Simulation summary

Formula & Case & Functional & Remark & Result \\
\hline
glassy Si2N2O & reaction Si-O + HF → Si-F + H-O of one molecule with one Si-O bond, selected typical bond: 1.64 Å, target Si coordination: 1 O and 3 N, leaving O coordination: 2 Si, bond angle at that O: 122°, reported for the transition state & r2SCAN+rVV10 & a learned potential made the glass; other bonds change too; the highest of 2 saddles; the attacked bond doesn't fully break; a higher saddle may lie on the way & net atomic charge on the attacked Si (Bader) 3.09 e; atoms-in-molecules (AIM) net charge of the leaving oxygen -1.55 e; partial charge (Bader) on the molecule's F -0.85 e; Bader charge q(H) of the transferred atom 0.66 e \\
Si27C18O45H54 model of organosilicate glass (SiCOH) with a methyl-to-silicon ratio of 2:3 & reaction Si-O + H2S → Si-SH + H-O of one molecule with one Si-O bond, selected typical bond: 1.62 Å, target Si coordination: 3 O and 1 C, leaving O coordination: 2 Si, bond angle at that O: 150°, reported for the transition state & r2SCAN+rVV10 & the glass is a bond-switching model & net atomic charge on the attacked Si (Bader) 2.98 e; atoms-in-molecules (AIM) net charge of the leaving oxygen -1.48 e; partial charge (Bader) on the molecule's S -0.59 e; Bader charge q(H) of the transferred atom 0.64 e \\
a-SiCN:H with 21 at.% H (modeled as Si46N32C26H28) & reaction Si-H + HF → Si-F + H2 of one molecule with one Si-H bond, at one 1.49 Å bond picked as typical, with the attacked Si bonded to H at 1.49, N at 1.81, C at 1.94 and C at 2.13 Å, and the leaving H to 1 Si, in the product & r2SCAN+rVV10 & the glass is a bond-switching model & net atomic charge on the attacked Si (Bader) 2.81 e; partial charge (Bader) on the molecule's F -0.88 e \\
SiOₓ glass (x = 1.75, simulated as Si40O70) & reaction Si-O + H2O → Si-OH + H-O of one molecule with one Si-O bond, encounter complex before reaction at one typical 1.62 Å bond, first shell of attacked Si: 4 O, of departing O: 2 Si, angle at O 125° & r2SCAN+rVV10 & the glass is a bond-switching model & net atomic charge on the attacked Si (Bader) 3.26 e; atoms-in-molecules (AIM) net charge of the leaving oxygen -1.63 e; partial charge (Bader) on the molecule's O -1.23 e; Bader charge q(H) of the transferred atom 0.63 e \\
a-SiOCN (11 at.% H, Si40O40N18C10H14 supercell) & reaction Si-N + HCl → Si-Cl + H-N of one molecule with one Si-N bond, at one 1.72 Å bond picked for a low transition state, with the attacked Si bonded to 1 O and 3 N, and the leaving N to 1 H and 2 Si at angles of 116° and 116° to the bond, at the transition state & r2SCAN+rVV10 & the glass is a bond-switching model; the highest of 2 saddles; the attacked bond doesn't fully break & net atomic charge on the attacked Si (Bader) 3.14 e; atoms-in-molecules (AIM) net charge of the leaving nitrogen -1.99 e; partial charge (Bader) on the molecule's Cl -0.34 e; Bader charge q(H) of the transferred atom 0.34 e \\
hydrogenated amorphous silicon carbonitride (SiCN:H) with 39% H (modelled as Si36N22C28H54) & reaction Si-C + HBr → Si-Br + H-C of one molecule with one Si-C bond, at one 1.91 Å bond picked as typical, with the attacked Si bonded to 1 N and 3 C, and the leaving C to 4 Si at angles of 99°, 102° and 108° to the bond, before the molecule comes & r2SCAN+rVV10 & the glass is a bond-switching model & net atomic charge on the attacked Si (Bader) 2.85 e; atoms-in-molecules (AIM) net charge of the leaving carbon -2.76 e \\
organosilicate glass (SiCOH) with one methyl group to each Si (modelled as Si22C22O33H66) & reaction Si-O + HBr → Si-Br + H-O of one molecule with one Si-O bond, at one 1.64 Å bond picked for a low transition state, with the attacked Si bonded to O at 1.61, O at 1.64, O at 1.64 and C at 1.84 Å, and the leaving O to 2 Si at an angle of 127° to the bond, at the transition state & r2SCAN+rVV10 & the glass is a bond-switching model & net atomic charge on the attacked Si (Bader) 2.97 e; atoms-in-molecules (AIM) net charge of the leaving oxygen -1.49 e; partial charge (Bader) on the molecule's Br -0.68 e; Bader charge q(H) of the transferred atom 0.65 e \\
FSG dielectric (SiOF) with [F] = 7 at.% (Si36F8O68) & reaction Si-O + H2O → Si-OH + H-O of one molecule with one Si-O bond, product of attack on a representative 1.62 Å Si–O bond, attacked Si initially coordinated by 4 O, leaving O by 2 Si at 150° to that bond & r2SCAN+rVV10 & the glass is a bond-switching model & net atomic charge on the attacked Si (Bader) 3.27 e; atoms-in-molecules (AIM) net charge of the leaving oxygen -1.49 e; partial charge (Bader) on the molecule's O -1.46 e; Bader charge q(H) of the transferred atom 0.68 e \\
amorphous SiO2 containing one OH for every six silicon atoms (simulated as Si36O75H6) & reaction Si-O + H2 → Si-H + H-O of one molecule with one Si-O bond, at one 1.63 Å bond picked for a low product, with the attacked Si bonded to 4 O, and the leaving O to 2 Si at an angle of 125° to the bond, with the molecule beside it, before it reacts & r2SCAN+rVV10 & the glass is a bond-switching model & net atomic charge on the attacked Si (Bader) 3.26 e; atoms-in-molecules (AIM) net charge of the leaving oxygen -1.64 e; AIM charge on the attacking hydrogen atom from the reactant molecule 0.05 e; Bader charge q(H) of the transferred atom -0.05 e \\
hydrogenated amorphous silicon nitride (SiN:H) with 20% H (modelled as Si44N62H26) & reaction Si-N + HF → Si-F + H-N of one molecule with one Si-N bond, at one 1.78 Å bond picked for a low transition state, with the attacked Si bonded to 4 N, and the leaving N to 1 H and 2 Si at angles of 112° and 133° to the bond, before the molecule comes & r2SCAN+rVV10 & the glass is a bond-switching model & net atomic charge on the attacked Si (Bader) 3.04 e; atoms-in-molecules (AIM) net charge of the leaving nitrogen -1.94 e \\
a-Si:H with C_H = 10 at.% (simulation cell: H12Si108) & reaction Si-Si + H2 → Si-H + H-Si of one molecule with one Si-Si bond, at one 2.37 Å bond picked for a low transition state, with the attacked Si bonded to 4 Si, and the leaving Si to 4 Si at angles of 84°, 121° and 131° to the bond, in the product & r2SCAN+rVV10 & a learned potential made the glass & net atomic charge on the attacked Si (Bader) 0.66 e; atoms-in-molecules (AIM) net charge of the leaving silicon 0.54 e; AIM charge on the attacking hydrogen atom from the reactant molecule -0.63 e; Bader charge q(H) of the transferred atom -0.65 e \\
hydrogenated a-SiC containing 42 atom % H (Si40C44H60 supercell) & reaction Si-Si + H2O → Si-OH + H-Si of one molecule with one Si-Si bond, at one 2.41 Å bond picked as typical, with the attacked Si bonded to 3 C and 1 Si, and the leaving Si to 3 C and 1 Si at angles of 100°, 104° and 118° to the bond, in the product & r2SCAN+rVV10 & the glass is a bond-switching model & net atomic charge on the attacked Si (Bader) 2.81 e; atoms-in-molecules (AIM) net charge of the leaving silicon 2.73 e; partial charge (Bader) on the molecule's O -1.43 e; Bader charge q(H) of the transferred atom -0.68 e \\